Compound & Space group & System & Theory & Remark & Electron effective mass [m₀] & expt. \\
\hline
B2AlAs3 & #119 & - & LDA & - & 0.33 & - \\
CdTe & - & +3.6% biaxial strain in the (001) plane & GGA-PBE & - & 0.04 & unstrained CdTe (F-43m): electron mass 0.096 m_e (298 K, density-of-states) \\
BN & F-43m & -1.2% uniaxial strain along [110] & LDA & - & 0.39 & - \\
ZnSiO3 & #167 & - & LDA & - & 0.31 & - \\
GaP & - & on the lattice of AlP & SCAN & - & 0.30 & GaP (F-43m): electron mass 0.25 m_e (n-type, cyclotron mass, B along [100], pulsed-field cyclotron resonance) \\
2H-GaCuO2 & #194 & - & LDA & - & 0.47 & - \\
zinc-blende InP & F-43m & -1.5% biaxial strain in the (001) plane & LDA & - & 0.04 & unstrained InP (zincblende, F-43m): electron mass 0.078 m_e \\
antifluorite K2Te & - & +2% uniaxial strain along [001] & WC & - & 0.29 & - \\
Al2BP3 & I-4m2 & +0.5% uniaxial strain along [100] & GGA-PBEsol & - & 0.33 & - \\
B2AsSb & R3m & +3% uniaxial strain along [0001], other dimensions held & PBE+D3 & - & 0.31 & - \\
delafossite CuScO2 & #166 & +3% biaxial strain in the (10-10) plane & GGA-PBEsol & doubtful & 0.71 & - \\
B3 ZnO & - & at 3 GPa & r²SCAN & - & 0.18 & ZnO (wurtzite, P63mc) at ambient pressure: electron mass 0.27 m_e \\
NaNCO & #160 & - & GGA-PBE & - & 0.66 & - \\
AlGaInP3 & #44 & - & WC & doubtful & 0.36 & - \\
ZnSiN2 & #156 & -2% biaxial strain in the (0001) plane & mBJ & - & 0.31 & - \\
GaBNP & #156 & +2.4% biaxial strain in the (0001) plane & GGA-PBEsol & - & 0.23 & - \\
ZnMgSSe & #156 & at 1.5 GPa & MS2 & - & 0.20 & - \\
zincblende AlP & #216 & - & GGA-PBE & - & 0.33 & - \\
tetragonal GeO2 & - & at 12 GPa & GGA-PBE & - & 0.24 & - \\
ordered Ga0.5Al0.5P & #115 & +2% biaxial strain in the (001) plane & GGA-PBEsol & - & 0.29 & - \\
cubic BAs & #216 & +0.8% biaxial strain in the (111) plane & GGA-PBEsol & - & 0.30 & - \\
rocksalt CaS & #225 & +2.4% uniaxial strain along [001] & GGA-PBE & doubtful & 0.43 & - \\
HgMg2SSe2 & #119 & - & r²SCAN & - & 0.17 & - \\
RhCuO2 & #166 & on the lattice of CuAlO2 & r²SCAN & - & 0.52 & - \\